Calculated properties

Formula & Symmetry & Case & Method & Remark & Initial-state ΔBE(In 3d) vs. defect-free crystal (single atom at r = 2.9 Å from defect center) [eV] & Initial-state ΔBE(In 3d) vs. defect-free crystal (single atom at r = 3.1 Å from defect center) [eV] & Initial-state ΔBE(In 3d) vs. defect-free crystal (single atom at r = 4.1 Å from defect center) [eV] & Initial-state ΔBE(In 3d) vs. defect-free crystal (single atom at r = 4.2 Å from defect center) [eV] & Initial-state ΔBE(In 3d) vs. defect-free crystal (single atom at r = 4.5 Å from defect center) [eV] & Initial-state ΔBE(In 3d) vs. defect-free crystal (single atom at r = 5.1 Å from defect center) [eV] \\
\hline
bixbyite In2O3 & Ia-3 & Si on In's site next to Ti on In's site, charge +2, on the In site with 6 O at 2.13 to 2.23 Å & r2SCAN meta-GGA & such values missed their lab check, which had only other elements & 0.95 & 0.69 & 0.90 & 0.92 & 0.56 & 0.36 \\